First-principles data

Crystal & Symmetry & System & Theory & Remark & Formation enthalpy [eV/atom] & experiment \\
\hline
orthorhombic ZnCd$_2$Te$_3$ & Imm2, orthorhombic & - & DFT-PBEsol & - & -0.38 & - \\
rhombohedral AlBN$_2$ & R3m, rhombohedral & - & DFT-PBE & - & -0.96 & - \\
Cu3Mg2CdP4 & P-42m & - & SevenNet-0 (machine-learned potential) & - & -0.16 & - \\
orthorhombic palladium monosilicide & - & - & DFT-PBEsol & doubtful: it includes the strain energy of another functional's geometry & -0.61 & formation enthalpy = -57.8 kJ/mol, or -0.3 eV/atom \\
Ir$_{2}$PdNiSi$_{2}$Ge$_{2}$ & Pm & - & PW91 & doubtful: it includes the strain energy of another functional's geometry & -0.42 & - \\
orthorhombic Ta$_2$TiSi$_6$ & C222, orthorhombic & - & DFT-PBEsol & - & -0.62 & - \\
MgZn3F8 & Immm & - & SevenNet-l3i5 (machine-learned potential) & - & -2.66 & - \\
tetragonal NbTa$_2$C$_3$ & I4/mmm, tetragonal & - & SevenNet-0 (machine-learned potential) & - & -0.61 & - \\
CuSe & P63/mmc & - & DFT (LDA) & doubtful: it includes the strain energy of another functional's geometry & -0.05 & CuSe (α, P63/mmc): formation enthalpy = -39.5 kJ/mol, or -0.205 eV/atom (298.15 K, direct synthesis calorimetry) \\
IrPdGe & P4/nmm & - & RPBE & doubtful: it includes the strain energy of another functional's geometry & -0.14 & - \\
orthorhombic VWNb$_2$O$_8$ & Cmm2, orthorhombic & - & DFT-r2SCAN & not the ground state & -2.62 & - \\
wurtzite aluminum antimonide & P6$_3$mc, hexagonal & - & PBE+D2 & doubtful: it includes the strain energy of another functional's geometry & -0.11 & AlSb (cubic, F-43m): formation enthalpy = -50.2 kJ/mol, or -0.26 eV/atom (298 K) \\
Bi$_6$Te$_6$Se$_2$S & - & two-dimensional (2D) nanosheet & DFT-PBEsol & - & -0.26 & - \\
TiS & P-6m2 & - & DFT (LDA) & - & -1.82 & TiS (P63/mmc): formation enthalpy = -65 kcal/mol, or -1.41 eV/atom (298 K) \\
trigonal Mg$_6$SeTe$_5$ & P3m1, trigonal & - & MACE-MPA-0 (machine-learned potential) & - & -0.95 & - \\
ordered Zr$_{0.5}$Ti$_{0.5}$Te$_{0.5}$Se$_{1.5}$ & - & two-dimensional (2D) nanosheet & DFT-PBE & - & -1.12 & - \\
2H-tungsten telluride & - & - & DFT (LDA) & - & -0.12 & WTe2 (Pmn21): formation enthalpy = -38 kJ/mol (single crystal, 298.15 K, fluorine combustion calorimetry) \\
tetragonal SnNiAg$_2$ & P4/nmm, tetragonal & - & DFT-PBEsol & - & -0.06 & - \\
monoclinic ordered Ga$_{0.4}$Al$_{0.6}$P$_{0.6}$As$_{0.4}$ & Cm, monoclinic & - & DFT-PBEsol & - & -0.45 & - \\
Fe6PtNi & P-6m2 & - & PET-OMat-S (machine-learned potential) & - & 0.02 & - \\
monoclinic AgAsO$_2$ & C2, monoclinic & - & DFT-r2SCAN & doubtful: it includes the strain energy of another functional's geometry & -0.91 & - \\
rhombohedral thallium arsenic selenide (Tl$_3$AsSe$_3$) & R3m, rhombohedral & - & DFT-PBEsol & - & -0.26 & - \\
monoclinic ZnPbS$_2$ & Cm, monoclinic & - & RPBE & doubtful: it includes the strain energy of another functional's geometry & -0.44 & - \\
rhombohedral Ga$_3$ScO$_6$ & R3, rhombohedral & - & DFT-PBEsol & - & -2.45 & - \\